DFT results

Cu_Se defect in a free-standing 2H-MoSe2 monolayer | rev-vdW-DF2 (remark: not checked against measurements) | formation energy when neutral (from fcc Cu and solid Se): 3.26 eV
Br on Se's site in free-standing monolayer 1T-HfSe2 | rev-vdW-DF2 (remark: depends on the cell's size; a lower bound, as the guest's own compounds aren't counted; not checked against measurements) | formation energy when neutral (Hf-rich, with Br from solid Br): -1.98 eV | formation energy when neutral (Se-rich, with Br from solid Br): -0.07 eV
Au_W defect in a free-standing 2H-WS2 monolayer | r2SCAN+rVV10 (remark: not checked against measurements) | formation energy when neutral (from fcc Au and bcc W): 6.95 eV
V_S+V_S pair on adjacent sites of one surface sublayer in unsupported monolayer 1T-PtS2 | rev-vdW-DF2 (remark: not checked against measurements) | formation energy when neutral (from α-S): 3.70 eV | formation energy when neutral (Pt-rich): 2.71 eV | formation energy when neutral (S-rich): 3.70 eV
F atom occupying the N lattice site of a freestanding h-BN single layer | rev-vdW-DF2 (remark: depends on the cell's size; not checked against measurements) | formation energy when neutral (from F2 gas and N2 gas): 2.07 eV
Ti adatom on free-standing monolayer 2H-WSe2 | r2SCAN+rVV10 (remark: the same atoms are lower as another defect; not checked against measurements) | formation energy when neutral (from hcp Ti): 3.32 eV
OH occupying one Se site in an unsupported 1T-phase PtSe2 monolayer | DFT-HSE06 (remark: a hybrid suits the metal reservoir poorly; a lower bound, as the guest's own compounds aren't counted; not checked against measurements) | formation energy when neutral (Pt-rich, with O from O2 gas and H from H2 gas): -0.99 eV | formation energy when neutral (Se-rich, with O from O2 gas and H from H2 gas): -0.22 eV
intralayer Mo interstitial in freestanding monolayer 2H-MoS2 under 4% biaxial tensile strain | r2SCAN+rVV10 (remark: not checked against measurements) | formation energy when neutral (from bcc Mo): 2.72 eV | formation energy when neutral (Mo-rich): 2.72 eV | formation energy when neutral (S-rich): 5.35 eV
Ge-for-Sn substitution in suspended single-layer SnSe with puckered (phosphorene-like) structure | r2SCAN+rVV10 (remark: not checked against measurements) | formation energy when neutral (from diamond-structure Ge and α-Sn): 0.52 eV
Zr on Hf's site in free-standing monolayer 1T-HfS2 | rev-vdW-DF2 (remark: a lower bound, as the guest's own compounds aren't counted; not checked against measurements) | formation energy when neutral (Hf-rich, with Zr from hcp Zr): 0.02 eV | formation energy when neutral (S-rich, with Zr from hcp Zr): -4.69 eV
adatom of F on the Se face of free-standing Janus 2H-MoSSe monolayer | r2SCAN+rVV10 (remark: not checked against measurements) | formation energy when neutral (from F2 gas): -0.68 eV
interstitial N inside the layer in free-standing monolayer 2H-MoTe2 | r2SCAN+rVV10 (remark: the same atoms are lower as another defect; not checked against measurements) | formation energy when neutral (from N2 gas): 2.00 eV
C_Cl substitutional defect in freestanding single-layer β-ZrNCl | rev-vdW-DF2 (remark: not checked against measurements) | formation energy when neutral (from graphite and Cl2 gas): 6.66 eV
Zn_Sn defect in a free-standing SnO monolayer | rev-vdW-DF2 (remark: a lower bound, as the guest's own compounds aren't counted; not checked against measurements) | formation energy when neutral (Sn-rich, with Zn from hcp Zn): 0.42 eV | formation energy when neutral (O-rich, with Zn from hcp Zn): -2.20 eV
free-standing 1T-SnSe2 monolayer with Al at the Sn site | DFT-HSE06 (remark: a lower bound, as the guest's own compounds aren't counted; not checked against measurements) | formation energy when neutral (Sn-rich, with Al from fcc Al): -0.12 eV | formation energy when neutral (Se-rich, with Al from fcc Al): -1.34 eV
Ga vacancy in freestanding monolayer GaTe | rev-vdW-DF2 (remark: not checked against measurements) | formation energy when neutral (from solid Ga): 1.96 eV | formation energy when neutral (Ga-rich): 1.96 eV | formation energy when neutral (Te-rich): 1.38 eV
B_In defect in a free-standing InSe monolayer | r2SCAN+rVV10 (remark: not checked against measurements) | formation energy when neutral (from α-B and solid In): 1.96 eV
free-standing 1T-SnS2 monolayer with S at the Sn site | rev-vdW-DF2 (remark: not checked against measurements) | formation energy when neutral (from α-S and α-Sn): 2.75 eV | formation energy when neutral (Sn-rich): 3.31 eV | formation energy when neutral (S-rich): 1.65 eV
Si_Ga defect in a free-standing GaS monolayer | DFT-HSE06 (remark: a lower bound, as the guest's own compounds aren't counted; not checked against measurements) | formation energy when neutral (Ga-rich, with Si from diamond-structure Si): 2.12 eV | formation energy when neutral (S-rich, with Si from diamond-structure Si): 0.57 eV
freestanding 1T-ZrS2 monolayer with one S adatom | rev-vdW-DF2 (remark: not checked against measurements) | formation energy when neutral (from α-S): 0.60 eV | formation energy when neutral (Zr-rich): 2.95 eV | formation energy when neutral (S-rich): 0.60 eV
Zn_Ga defect in a free-standing GaSe monolayer | DFT-HSE06 (remark: not checked against measurements) | formation energy when neutral (from hcp Zn and solid Ga): 0.96 eV